Simulation summary

* Mo(N(CH3)2)3 adsorbed on Si-terminated tetragonal MoSi2(112) precovered with 1.2 N(CH3)2 per nm², lateral cell area: 1.65 nm²: rev-vdW-DF2 shortest adsorbate-to-substrate Mo–Si bond distance 2.44 Å, nearest-neighbour distance from adsorbate Mo to surface Mo 3.19 Å, shortest adsorbate-to-substrate N–Si bond distance 1.82 Å, r_max(Mo–N), adsorbate-internal bonds 2.50 Å, r_max(C–N), adsorbate-internal bonds 1.47 Å